Calculated properties

LC-ωPBE run on a C dangling bond (backed by three Si, a C adatom over a second-layer C) near the interface of SiO2 on the polar faces of 4H-SiC, 0.5 Å into the amorphous SiO2 from interface 1, the Si face, (0001), of 4H-SiC against SiO2, total charge 0, reaction: among the atoms of C• + H2O, a step that breaks Si-C and O-H and forms C-H (remark: one path at one site in one model; a more direct path may be much lower; not checked against measurements) finished: apparent activation energy relative to the separated neutral dangling bond and gas-phase H₂O = 0.12 eV